Al4Co2TaTi in Pmm2, point defect Nb_Ta, 1-in-4 replacement | HSE06 | electronic DOS in a window of about ±0.4 eV centered on the Fermi energy 0.267 states/eV per atom
TaNbVN3 in P3m1 | WC | electronic DOS in a window of about ±0.4 eV centered on the Fermi energy 0.180 states/eV per atom